First-principles data

We ran rev-vdW-DF2 on the reaction MoCp(CO)2(NO)* → MoCp(CO)2* + NO* on Mo(321) precovered with 10.8 H per nm² (lateral cell area: 1.67 nm²) (remark: this method missed its lab check on clean surfaces' barriers; a lower path, on which other bonds change too, may exist) and found that its ETS relative to the gas-phase reactant is -3.93 eV.
When the dissociation of adsorbed BH3 into adsorbed BH2 and H on Cl-precovered Ru(0001) (6.9 Cl atoms per nm²) (lateral cell area: 1.02 nm²) is calculated with optB88-vdW//rev-vdW-DF2 (remark: the same calculation in rev-vdW-DF2 missed its lab check on clean surfaces' barriers; the saddle has no imaginary mode on a rigid slab; any barrier to entering the layer is left out; the saddle is mainly another motion than the bond's breaking), the ETS relative to the gas-phase reactant is -1.24 eV.